DFT results

r2SCAN+SOC predicts that a silver atom occupying a magnesium lattice site in InScMgCa (space group #216) (1 of 8 replaced) (remark: doubtful: it includes the strain energy of another functional's geometry) has a substitution energy of -0.53 eV.
r²SCAN gives a phosphorus atom occupying a selenium lattice site (site 2 of 3) in MoTiSe3Te (space group #156) (1 of 12 replaced) (remark: doubtful: it includes the strain energy of another functional's geometry) a substitution energy of 1.14 eV.
r²SCAN predicts that a bismuth atom occupying a tin lattice site in GeSi3C3Sn (space group #6) (1 of 4 replaced) has a substitution energy of 1.38 eV.
r2SCAN+D3(BJ) predicts that a sulfur atom occupying a nitrogen lattice site (site 3 of 4) in Zr2Hf5C3N4 (space group #8) (1 of 12 replaced) has a substitution energy of 1.88 eV.